DFT results

PtGa₅ in I4/mcm by r²SCAN → net magnetic moment μ 0.0 μB/atom